Au substituting for Cu (5-fold site) in Sr2MgCu3As4 (C222) (1 in 9) was studied in PBEsol+D3(BJ), where its density of states within about 0.4 eV of the Fermi level equals 0.167 states/eV per atom.
the Ga₄Sc₂La(100) surface (Immm) (10.2 Å film) was studied in vdW-DF2 (remark: doubtful: it includes the strain energy of another functional's geometry), where its surface energy equals 1.01 J/m2.